Calculated properties

At the LDA level, BiCa2I (P4/mmm, no. 123) shows a density of states within about 0.2 eV of the Fermi level of 0.122 states/eV per atom. According to LDA, OSc3 (P6_322, no. 182) (+1.5% (0001) biaxial strain, out-of-plane dimension fixed) has a density of states within about 0.2 eV of the Fermi level of 1.484 states/eV per atom. At the PBEsol level, Fe2Pt7 (P-31m) (+1% uniaxial strain along [0001]) shows a density of states within about 0.2 eV of the Fermi level of 0.941 states/eV per atom, a spin polarisation near the Fermi level of -23.43 %, a largest spin moment on one atom of 3.095 μB, a magnetocrystalline anisotropy (positive for an easy axis) of -0.484 meV/atom, a magnetocrystalline anisotropy per volume (positive for an easy axis) of -5.352 MJ/m³ and an orbital moment of the most magnetic element of 0.078 μB. At the mBEEF level, Au4Ba2GaZn3 (P-4m2, no. 115) (under biaxial strain of +1.5% in the (001) plane) shows a density of states within about 0.2 eV of the Fermi level of 0.371 states/eV per atom. At the PBEsol+SOC level, UFeS3 (Cmcm) shows a density of states within about 0.2 eV of the Fermi level of 1.349 states/eV per atom, a largest spin moment on one atom of 1.497 μB and a largest orbital moment on one atom, in size of 1.760 μB. According to WC, MoIr2Co (Amm2) has a density of states within about 0.2 eV of the Fermi level of 0.754 states/eV per atom, a spin polarisation near the Fermi level of 4.70 % and a largest spin moment on one atom of 0.645 μB. At the HSE06 level, Cu5NiRh (Cm, no. 8) shows a density of states within about 0.2 eV of the Fermi level of 0.274 states/eV per atom, a spin polarisation near the Fermi level of 7.32 % and a largest spin moment on one atom of 0.708 μB. According to BEEF-vdW, MnNbO3 (R-3c) (spins ferromagnetic) has a density of states within about 0.2 eV of the Fermi level of 0.319 states/eV per atom, a spin polarisation near the Fermi level of -84.73 % and a largest spin moment on one atom of 4.313 μB. At the mBEEF level, IrNi5TaTi (Pmm2, no. 25) (under biaxial strain of -1% in the (010) plane) (remark: doubtful: the average over energy may be far from the value at the Fermi level itself, and can even change the other way) shows a density of states within about 0.2 eV of the Fermi level of 0.325 states/eV per atom. At the r2SCAN level, Ti5Al2C3 (R-3m) (+1% uniaxial strain along [11-20]) shows a density of states within about 0.2 eV of the Fermi level of 0.317 states/eV per atom, an energy relative to the unstrained cell of 1.315 meV/atom and a uniaxial stress, positive in tension of 3.195 GPa. In the lab, Co0.25Pt0.75 (alloy, disordered fcc, Fm-3m) shows a magnetic anisotropy constant of 0.25 MJ/m³ (perpendicular anisotropy energy, (111)-textured 200 Å-class film grown at 200 °C on Pt underlayer). In the lab, unstrained CoPt3 (L1_2 ordered, Pm-3m) shows an ordered moment of 1.64 μB (for Co, bulk, chemically ordered, polarized neutron scattering). According to WC, CoPt3 (Pm-3m) (+1% uniaxial strain along [001]) has a density of states within about 0.2 eV of the Fermi level of 1.386 states/eV per atom, a mean Fermi velocity of 3.311 10⁵ m/s, a spin polarisation near the Fermi level of -39.74 %, a largest spin moment on one atom of 1.879 μB, a magnetocrystalline anisotropy (positive for an easy axis) of 0.046 meV/atom and a magnetocrystalline anisotropy per volume (positive for an easy axis) of 0.524 MJ/m³. According to LDA, Ag6CaGe2 (P4/mmm, no. 123) (under biaxial strain of +1% in the (001) plane) has a density of states within about 0.2 eV of the Fermi level of 0.286 states/eV per atom. At the PBEsol+SOC level, Al2Co3Cu (P3m1, no. 156) shows a density of states within about 0.2 eV of the Fermi level of 1.009 states/eV per atom, a largest spin moment on one atom of 1.223 μB and a largest orbital moment on one atom, in size of 0.057 μB. According to PBEsol+SOC, GeOPb3 (Pm-3m, no. 221) (remark: doubtful) has a density of states within about 0.2 eV of the Fermi level of 0.264 states/eV per atom. According to r2SCAN, Ag3AuBa3In2 (Cm, no. 8) (+1% (100) biaxial strain, out-of-plane dimension fixed) has a density of states within about 0.2 eV of the Fermi level of 0.625 states/eV per atom, an energy relative to the unstrained cell of 1.162 meV/atom and a mean in-plane stress, positive in tension of 0.775 GPa. At the WC level, CoHfMnSn (F-43m, no. 216) (lattice fixed to that of TiMnCoSn) shows a density of states within about 0.2 eV of the Fermi level of 0.229 states/eV per atom, a mean Fermi velocity of 1.685 10⁵ m/s and a largest spin moment on one atom of 0.000 μB. At the HSE06 level, Ag2Ga2MgSr (P-3m1, no. 164) shows a density of states within about 0.2 eV of the Fermi level of 0.322 states/eV per atom. According to r2SCAN, AgF5Hg (C2/m, no. 12) (lattice fixed to that of CuHgF5) has a density of states within about 0.2 eV of the Fermi level of 0.542 states/eV per atom. According to r2SCAN, Ba2GaNi4Zn3 (P-4m2, no. 115) (lattice fixed to that of Ba2Au4Zn3Ga) has a density of states within about 0.2 eV of the Fermi level of 0.575 states/eV per atom. According to PBEsol, As2CSc4 (I4/mmm, no. 139) has a density of states within about 0.2 eV of the Fermi level of 0.840 states/eV per atom, a shear modulus (Hill average) of 53.71 GPa, a Young's modulus (Hill average) of 136.3 GPa, an elastic constant C11 of 210.3 GPa, an elastic constant C12 of 18.40 GPa and an elastic constant C13 of 51.72 GPa. According to HSE06, CoNiAgCu (Pmm2) (+0.5% uniaxial strain along [001]) has a density of states within about 0.2 eV of the Fermi level of 0.308 states/eV per atom, a spin polarisation near the Fermi level of -33.87 % and a largest spin moment on one atom of 2.185 μB. According to AM05, HfN2Ti (Pmmn, no. 59) (lattice fixed to that of HfZrN2) has a density of states within about 0.2 eV of the Fermi level of 0.396 states/eV per atom. At the HSE06 level, CdCu2Sc4Zn (R-3m, no. 166) (under biaxial strain of +1.5% in the (0001) plane) shows a density of states within about 0.2 eV of the Fermi level of 0.576 states/eV per atom, an energy relative to the unstrained cell of 4.802 meV/atom and a mean in-plane stress, positive in tension of 2.587 GPa. At the r2SCAN level, Hf2Sn (I4/mmm, no. 139) (+3% (001) biaxial strain, out-of-plane dimension fixed) (remark: doubtful: the average over energy may be far from the value at the Fermi level itself, and can even change the other way) shows a density of states within about 0.2 eV of the Fermi level of 0.473 states/eV per atom.